Calculated properties

r²SCAN run on ZrSn3O8 (Pmn2_1), (010) surface plane, another termination finished: surface energy σ = 1.5 J/m²
r2SCAN+rVV10 run on Rb2CuAs (Cmcm), (100) surface finished: surface energy σ = 0.3 J/m²
r2SCAN+U+rVV10 run on TiVO4 (C2/m), (20-1) surface plane finished: surface energy σ = 1.0 J/m²
r²SCAN run on Ba8Au9Bi9 (P63mc), (11-21) surface finished: surface energy σ = 0.6 J/m²
r²SCAN run on Ta4Ni3IrPt4 (Pm), (100) surface plane, spin-paired calculation finished: surface energy σ = 2.4 J/m²
r2SCAN+rVV10 run on AcSCl (Pnma), (100) surface plane finished: surface energy σ = 0.6 J/m²
r²SCAN run on Ag2PbMgS4 (I-4), (100) surface finished: surface energy σ = 0.3 J/m²
r²SCAN run on DyCo2B2 (I4/mmm), (103) surface plane, spin-paired calculation finished: surface energy σ = 2.2 J/m²
r2SCAN+rVV10 run on zirconium monotelluride (I4_1md), (110) surface plane finished: surface energy σ = 1.4 J/m²
r²SCAN run on Cs8Ta5V3N16 (P-43m), (221) surface plane (remark: may be polar) finished: surface energy σ = 1.4 J/m²
r2SCAN+rVV10 run on GaCr2O5 (Cmcm), (100) surface plane finished: surface energy σ = 1.3 J/m²
r²SCAN run on Zn15Hf16OsO48 (P1), (1-10) surface plane finished: surface energy σ = 1.6 J/m²
r²SCAN run on AgCuZnSiSe4 (I-4), (101) surface plane (remark: may be polar) finished: surface energy σ = 0.4 J/m²
r2SCAN+rVV10 run on Ag2HgGeSe3S (Cm), (11-1) surface (remark: perhaps lowered by a distortion) finished: surface energy σ = 0.4 J/m²
r²SCAN run on ordered Ba0.25Sr0.75BeF4 (P1), (011) surface plane finished: surface energy σ = 0.4 J/m²
r2SCAN+rVV10 run on ordered Hf0.5Ti1.5N (Amm2), (010) surface plane finished: surface energy σ = 2.6 J/m²